Task: estimate the r²SCAN result for In2TlZr3 [#123].
Answer: N(EF) 0.57 per eV per atom

Task: estimate the r²SCAN result for GaHfNiRh [#216].
Answer: N(EF) 0.38 per eV per atom

Task: estimate the r²SCAN result for Cu8Sn4Sr3 [#186].
Answer: N(EF) 0.36 per eV per atom

Task: estimate the r²SCAN result for Ca5In2Sn [I4/mcm].
Answer: N(EF) 0.64 per eV per atom

Task: estimate the r²SCAN result for TiV [#6].
Answer: N(EF) 0.92 per eV per atom

Task: estimate the r²SCAN result for CaRhSi2Zn [#119].
Answer: N(EF) 0.50 per eV per atom

Q: What does r²SCAN give for As2YZr [#123]?
A: The N(EF) is 0.36 per eV per atom.

Task: estimate the r²SCAN result for Mo2W [#139].
Answer: N(EF) 0.50 per eV per atom